Calculated properties

formula	space group	case	theory	result	expt.
CoNiAl2	Fm-3m, cubic	(111) face	r2SCAN	work function 4.58 eV	-
SrSO4	Cmcm, orthorhombic	-	HSE06	energy of formation -2.32 eV/atom	SrSO4 (celestite, Pnma): formation enthalpy -345.3 kcal/mol (298 K)